Task: estimate the LAK on r2SCAN+rVV10 geometries result for Hf-doped 2H-WS2 (P63/mmc) with 4.17% of W sites substituted (7.7×10²⁰ cm⁻³) (bulk layered crystal, periodic array of neutral dopants, at the undoped r2SCAN+rVV10 lattice, no spin-orbit coupling) (remark: not checked against measurements; its carriers just fill a band of the ordered array, and might be free in a random alloy).
Answer: ΔE_VBM (doped minus undoped, host cores aligned) 0.149 eV, valence-band-edge spectral weight after doping 88 %, Hf contribution to the valence band maximum 3.1 %, doping-induced conduction band edge shift (aligned at the host cores) 0.051 eV, spectral weight retained by the conduction band edge 95 % and Hf contribution to the conduction band minimum 0.4 %

Q: What does HISS give for hydrogen interstitial in low-density a-InGaZnO4 with a density of 5.53 g cm⁻³ (168-atom sample no. 2) (remark: a learned potential made the glass; the activation energy is too high, to judge by measurements)?
A: The long-range migration enthalpy Em from the ground-state site, q = +1 is 1.32 eV.

Q: What does HSE06 on r2SCAN geometries give for an O atom (bonded to 3 Ga; 2.92 Å from the defect) at an O vacancy holding one H (charge -1; as H on metal; the missing O was bonded to 3 Ga; nearest metals Ga at 1.6 Å, Ga at 1.9 Å, Ga at 2.1 Å, Ga at 3.2 Å and Ga at 3.4 Å) in amorphous Ga2O3 (a-Ga2O3) (remark: such values missed their lab check; a learned potential made the glass; metals trap two of the electrons)?
A: The nuclear quadrupole coupling constant C_Q of ¹⁷O is 5.25 MHz.

Q: What does PBEsol at r2SCAN's lattice give for the C_Si-V_Si associate in 4H-SiC [P6_3mc] (4H polytype, charge -2, Cs symmetry) (remark: the ground state's spin is unsure; further local modes may be missing)?
A: The smallest bond length r(C–C) in the defect center is 1.559 Å.

Task: estimate the r2SCAN+rVV10 result for the reaction O-La(iPrCp)2* + O3 → O-La(iPrCp)(iPrCpO3)* (oxidant's insertion; following O-H* + La(iPrCp)3 → O-La(iPrCp)2* + iPrCpH; the grafted La is bonded to two O and two OH of the surface) on silanol-terminated SiO2(101) in the α-cristobalite structure, αOH = 4.9 OH/nm² (single silanols only) (1.63 nm² cell) (remark: the reference surface relaxed to a lower form).
Answer: zero-point energy correction to the transition-state energy relative to the separated reactants 0.03 eV

Task: estimate the r2SCAN with half a core hole result for an O atom (neighbours Ga at 1.80 Å (which has 4 O), Ga at 1.81 Å (4 O), Zn at 1.94 Å (4 O); 2.79 Å from the defect) at an O vacancy (charge +2; the missing O was bonded to 2 Ga and 1 Zn; nearest metals Zn at 2.2 Å, Ga at 2.7 Å, Ga at 3.3 Å, Ga at 3.5 Å and Zn at 3.5 Å) in amorphous Ga-Zn-O with Ga:Zn = 2:1 (remark: such values missed their lab check; a learned potential made the glass).
Answer: O K-edge XAS onset shift vs. the same atom in the defect-free structure -0.20 eV and ΔE_centroid (O K-edge XAS, relative to the same atom without the defect) 0.05 eV

Task: estimate the PBEsol result for isolated Mn(ads) at step B (triangular microfacet) of Au(111) (remark: the same calculation in r2SCAN+rVV10 missed its lab check on barriers; the adatom is metastable, as it's lower once it enters or rearranges the surface).
Answer: hopping activation energy on the upper side of the step, on the terrace 0.082 eV, diffusion barrier for hopping along the lower step edge 0.288 eV, Ea for step descent by hopping (initial state at the upper step edge) 0.404 eV, Ehrlich–Schwöbel barrier via hopping (saddle-point energy at the step minus that on the terrace) 0.304 eV, activation energy for step descent via the exchange mechanism, starting at the upper edge 0.055 eV and EES (exchange), descent saddle relative to terrace saddle -0.045 eV

Task: estimate the PBE0-D3(BJ)/SMD//B3LYP-D4 result for H3PO4-assisted hydrolysis of the Ge–Ge bond in the germanium cluster model GeH(GeH3)2-GeH3 in aqueous solution (3 further explicit waters, etchant at 1 mol/L, direct path with no adduct) (remark: this method missed its lab check).
Answer: ΔG of the reactant complex vs. separated reactants (25 °C) 20.0 kJ/mol, ΔG of the intermediate vs. separated reactants (bond broken, new group bound to the center, 25 °C) 161.8 kJ/mol and product-complex free energy at 25 °C, referenced to the free reactants 55.3 kJ/mol

Q: What does r2SCAN-D4/SMD//B3LYP-D4 give for Si–Si bond cleavage by water in the Si cluster model SiH(SiH3)2-SiH3 in the aqueous phase (1 further explicit water, in pure water, direct path with no adduct) (remark: this method missed its lab check)?
A: The ΔG of the reactant complex vs. separated reactants (25 °C) is 18.8 kJ/mol and the product-complex free energy at 25 °C, referenced to the free reactants is -23.5 kJ/mol.

Task: estimate the CCSD(T)//ωB97X-D3(BJ) result for the gas-phase dissociation AlMe2(StBu) → AlMe(StBu) + CH3 (remark: not checked against measurements).
Answer: 0 K bond dissociation energy 3.49 eV

Task: estimate the HSE06 result for an O vacancy with added N near the interface of monoclinic HfO2(001) on amorphous SiO2 (0.8 Å into the monoclinic HfO2 from interface 2) (remark: one site in one model; the passivant doesn't stay bonded at the defect; includes a wider rearrangement of the stack; this method missed its lab check).
Answer: trap level Et(+5/+4) above EV of monoclinic HfO2 0.65 eV

Q: What does DD-PBE0 on HSE06 geometries give for the B_Ga-Mn_Ga associate in GaN (charge -1, spin 5/2, about C1 symmetry)?
A: The spin population summed over all B atoms is 0.01 electrons, the spin population summed over all Ga atoms is 0.11 electrons, the spin population summed over all Mn atoms is 4.54 electrons and the spin population summed over all N atoms is 0.34 electrons.